First-principles data

DFT-PBE run on Hf1 Ni2 Si2 Ti1 (Pmn2_1, no. 31) finished: ρ = 7.91 g/cc, E_coh = 5.91 eV per atom, density of states at the Fermi level = 0.14 per eV per atom
r2SCAN+rVV10 run on HgPt2I6 (P-1) finished: ρ = 7.09 g/cc, energy relative to competing phases = 57 meV per atom, E_coh = 2.58 eV per atom
DFT-PBE run on Al2 Cu1 Li1 S4 (Pc, no. 7) finished: ρ = 2.70 g/cc, energy relative to competing phases = 6 meV per atom, E_coh = 4.08 eV per atom
r2SCAN+rVV10 run on Cd1 Hg2 Te4 Tl2 (C2/c, no. 15) finished: ρ = 8.15 g/cc, E_coh = 2.26 eV per atom
r2SCAN+rVV10 run on I3 Li2 Rb1 (P-4m2, no. 115) finished: ρ = 3.78 g/cc, energy relative to competing phases = 10 meV per atom, E_coh = 2.88 eV per atom
DFT-PBE run on LiB2H7 (I-4) finished: ρ = 0.47 g/cc, energy relative to competing phases = 47 meV per atom, E_coh = 3.20 eV per atom
DFT (r2SCAN) run on Ag1 Br1 P4 (P-1, no. 2) finished: ρ = 3.75 g/cc, E_coh = 3.10 eV per atom
DFT (r2SCAN) run on As1 C1 V3 (Cmcm, no. 63) finished: ρ = 6.65 g/cc, E_coh = 5.50 eV per atom, density of states at the Fermi level = 0.66 per eV per atom
hybrid DFT (HSE06) run on Fe1 Mo1 O6 Sm2 (P2_1/c, no. 14) finished: ρ = 7.54 g/cc, energy relative to competing phases = 38 meV per atom
DFT (r2SCAN) run on Al1 B1 Ba1 O4 (F-43m, no. 216) finished: ρ = 4.02 g/cc, energy relative to competing phases = 51 meV per atom, E_coh = 6.37 eV per atom
DFT-PBE run on dibarium diphosphate (C2/m, no. 12) finished: ρ = 3.96 g/cc, energy relative to competing phases = 111 meV per atom, E_coh = 5.63 eV per atom [measured: Ba2P2O7 (orthorhombic, Pnma): density 3.9 g/cm³ (293 K)]
r2SCAN+U run on MnVO3-I finished: ρ = 4.82 g/cc
DFT (r2SCAN) run on W3Os4B3 (P63mc) finished: ρ = 18.46 g/cc, energy relative to competing phases = 87 meV per atom, E_coh = 7.64 eV per atom, density of states at the Fermi level = 0.48 per eV per atom
r2SCAN+rVV10 run on Cs1 Cu2 S4 V1 (Ama2, no. 40) finished: ρ = 3.91 g/cc, energy relative to competing phases = -31 meV per atom, E_coh = 4.29 eV per atom
DFT (r2SCAN) run on Ag1 As1 Pt5 (P4/mmm, no. 123) finished: ρ = 16.98 g/cc, energy relative to competing phases = 46 meV per atom, E_coh = 4.99 eV per atom, density of states at the Fermi level = 0.64 per eV per atom
r2SCAN+rVV10 run on As1 Br1 Cl7 H1 (P-1, no. 2) finished: ρ = 2.42 g/cc, E_coh = 2.11 eV per atom
PBE+U run on F5 Nb2 O7 V2 (P1, no. 1) finished: ρ = 3.47 g/cc
r2SCAN+rVV10 run on zinc-blende magnesium selenide finished: ρ = 3.29 g/cc, E_coh = 3.71 eV per atom [measured: MgSe (phase not stated): cohesive energy 662 kJ/mol (heats of formation); MgSe (rock salt, Fm-3m): density 4.2 g/cm³]
DFT (r2SCAN) run on Ta2W5Ni2 (I4/mmm) finished: ρ = 17.02 g/cc, energy relative to competing phases = 31 meV per atom, E_coh = 7.35 eV per atom, density of states at the Fermi level = 0.41 per eV per atom
DFT (r2SCAN) run on Co1 Na1 O4 Sn1 (P-6, no. 174) finished: ρ = 6.00 g/cc, energy relative to competing phases = 79 meV per atom, E_coh = 4.55 eV per atom
r2SCAN+rVV10 run on As1 Fe1 Tl1 (Cmme, no. 67) finished: ρ = 8.47 g/cc, E_coh = 3.51 eV per atom, density of states at the Fermi level = 0.08 per eV per atom
r2SCAN+rVV10 run on Ca(OH)2 (Pmn21) finished: ρ = 2.40 g/cc, energy relative to competing phases = 34 meV per atom, E_coh = 4.54 eV per atom [measured: Ca(OH)2 (P-3m1): density 2.3 g/cm³ (298 K), cohesive energy 2097.9 kJ/mol (298 K, enthalpy of atomisation at 298.15 K)]
DFT (r2SCAN) run on O6 Pa1 Ra2 Y1 (I4/m, no. 87) finished: ρ = 8.33 g/cc, energy relative to competing phases = -101 meV per atom, E_coh = 6.63 eV per atom
DFT-PBE run on Ni2 Sm2 Zn1 (Immm, no. 71) finished: ρ = 8.27 g/cc, energy relative to competing phases = -5 meV per atom, density of states at the Fermi level = 0.72 per eV per atom
DFT (r2SCAN) run on Li2ZnO2 (P21/c) finished: ρ = 3.97 g/cc, E_coh = 3.88 eV per atom
DFT (r2SCAN) run on Fe2 Nb1 P2 (Pnma, no. 62) finished: ρ = 7.25 g/cc, energy relative to competing phases = 146 meV per atom, E_coh = 5.01 eV per atom, density of states at the Fermi level = 0.32 per eV per atom
r2SCAN+U+rVV10 run on Li1 O2 Rh1 (Cmc2_1, no. 36), NM calculation finished: ρ = 6.21 g/cc
DFT-PBE run on scandium dioxide (P4_2/mnm, no. 136) finished: ρ = 3.28 g/cc, energy relative to competing phases = 417 meV per atom, E_coh = 5.99 eV per atom, density of states at the Fermi level = 0.63 per eV per atom
r2SCAN+rVV10 run on Ag1 Bi1 Na2 (Cmcm, no. 63) finished: ρ = 5.62 g/cc, E_coh = 2.33 eV per atom
r2SCAN+U run on Ag1 Cu1 F6 Ni1 (Pc, no. 7) finished: ρ = 5.12 g/cc, energy relative to competing phases = 44 meV per atom, density of states at the Fermi level = 0.11 per eV per atom
r2SCAN+U run on vanadium(III) oxyfluoride (Pca2_1, no. 29) finished: ρ = 4.35 g/cc, energy relative to competing phases = 27 meV per atom [measured: VOF (rutile, P42/mnm): density 4.41 g/cm³ (X-ray density, X-ray cell)]
DFT (r2SCAN) run on K2 Ni3 Se4 (Fmmm, no. 69) finished: ρ = 4.50 g/cc, energy relative to competing phases = -50 meV per atom, E_coh = 3.61 eV per atom